Computed values

formula  symmetry  functional  result
MgSbS2Br  C2/m  r2SCAN  average electron effective mass 0.49 m0
chalcopyrite ZnSiP2  I-42d  DD-RSH-CAM with spin-orbit coupling  theoretical Eg^dir − Eg (DD-RSH-CAM) 0.00 eV